DFT results

Compound	Case	Functional	Remark	Result
bare (0001)-oriented Ru	band of the scissor of CH2 bonded to C and S (one mode per cell) at the reacting site after the step EtSH → SEt* + H* (EtSH dissociates at a bond to H), 1.0 nm² surface cell	rev-vdW-DF2	not checked against measurements; the product may have lower forms	IR intensity per cell with the field normal to the surface 0.5 km/mol
H-terminated Si(110) (apart from the reaction site)	band of the bend of SiH bonded to three Si (4 modes per cell) beside the reacting site before the step AsH3(g) → AsH2* + H* (at two bonded surface atoms (bare Si and bare Si)), 1.3 nm² surface cell	rev-vdW-DF2	not checked against measurements	IR intensity per cell with the field normal to the surface 2.3 km/mol
hydroxylated alpha-Al2O3 (1-102) carrying 4.1 × 10¹⁴ terminal and 4.1 × 10¹⁴ bridging OH per cm²	band of the umbrella of CH3 bonded to Si (3 modes per cell) at the reacting site after the step O-H* + SiMe3(NMe2) → O-SiMe3* + HNMe2, 1.2 nm² surface cell	DFT (PBEsol)	not checked against measurements; the product may have lower forms; rough, from few k-points	in-plane infrared intensity Ix + Iy per cell 310 km/mol
Si0.5Ge0.5(100) surface with OH on the dimer Si and H on the dimer Ge, in a zigzag pattern along each row	band of the bend of GeH bonded to Ge and two Si (2 modes per cell) at the reacting site before the step O-H* + Hf(NMe2)4 → O-Hf(NMe2)3* + HNMe2, 1.2 nm² surface cell	DFT (PBEsol)	not checked against measurements; one random arrangement of the alloy; rough, from few k-points	in-plane infrared intensity Ix + Iy per cell 760 km/mol
hydroxylated α-cristobalite SiO2(101) (single silanols, 4.9 OH/nm²)	band of the O-C stretch of CH3 bonded to O (one mode per cell) at the reacting site after the step O-H* + SiMe3(OMe) → O-SiMe2(OMe)* + CH4, 1.6 nm² surface cell	DFT (PBEsol)	not checked against measurements; the product may have lower forms	IR intensity per cell with the field normal to the surface 63 km/mol
(0001) surface of β-Si3N4 bearing 6.0 NH2 and 6.0 NH per square nanometer	band of the scissor of BH2 bonded to B and N (2 modes per cell) at the reacting site after the step N-H* + B2H6 → N-B2H5* + H2, 1.5 nm² surface cell	DFT (PBEsol)	not checked against measurements; the product may have lower forms	IR intensity per cell with the field normal to the surface 13 km/mol
bare (110)-oriented Mo	band of the C-H stretch of CH bonded to two C and Mo (2 modes per cell) at the reacting site after the step C5H5* → C5H4* + H* (earlier: Cp is adsorbed alone), 1.1 nm² surface cell	DFT (PBEsol)	not checked against measurements; the product may have lower forms	IR intensity per cell with the field normal to the surface 0.1 km/mol
amorphous InGaZnO4 with 6.9 OH per nm²	band of the bend of OH bonded to two Zn (mixed with the twist of SiH2 bonded to two O; one mode per cell) at the reacting site after the step O-H* + O-SiH2(NHtBu)* → (O)2SiH2* + tBuNH2 (earlier: SiH2(NHtBu)2 binds at O-H and loses NHtBu as tBuNH2), 1.2 nm² cell	DFT (PBEsol)	not checked against measurements; one small patch, and a learned potential made the glass; the product may have lower forms	IR intensity per cell with the field normal to the surface 4.9 km/mol